Computed values

[rigid-ion Morse (force field)] Ba2O6TiZr (P4mm, tetragonal), -2% [100] uniaxial strain (remark: doubtful): lowest optical-branch frequency at the BZ center (negative for an imaginary mode) = 106.4 cm-1
[PET-OMat-S+D3(BJ) (machine-learned potential)] Al3As4B3P2 (Amm2, orthorhombic): lowest optical-branch frequency at the BZ center (negative for an imaginary mode) = -206.4 cm-1
[rigid-ion Morse (force field)] BaO6SrZr2 (Pmm2, orthorhombic) (remark: doubtful): lowest optical-branch frequency at the BZ center (negative for an imaginary mode) = 75.84 cm-1
[PET-OMAD-S (machine-learned potential)] HfTi4N5 (R-3m): lowest optical-branch frequency at the BZ center (negative for an imaginary mode) = 107.7 cm-1
[PBE] B2 AgMg, -1.5% biaxial strain parallel to (001): lowest optical-branch frequency at the BZ center (negative for an imaginary mode) = 199.0 cm-1
[MACE-MPA-0 (machine-learned potential)] bismuth scandium oxide (BiScO3) (P4mm, tetragonal), P = 8 GPa: lowest optical-branch frequency at the BZ center (negative for an imaginary mode) = -112.4 cm-1
[r2SCAN] Si2Th3 (P4/mbm, tetragonal): lowest optical-branch frequency at the BZ center (negative for an imaginary mode) = 65.68 cm-1
[PET-MAD-S 1.6 (machine-learned potential)] AlAs2Ga2Sb (I-4m2, tetragonal): lowest optical-branch frequency at the BZ center (negative for an imaginary mode) = 69.45 cm-1